First-principles data

formula	symmetry	case	functional	remark	result
Ag₃TeS₃F	R3m, No. 160	-	PBEsol	-	bulk modulus 41 GPa
ScAg2BiS4	P2/m	-	PBEsol	-	atomic volume 20.0 Å3/atom
ZrPtGe₂	P4/nmm, No. 129	at 2 GPa	r²SCAN	-	atomic volume 17.1 Å3/atom
ReTe₂	P6̄m2, No. 187	on the lattice of WTe2	rev-vdW-DF2+SOC	doubtful	calculated band gap 0.00 eV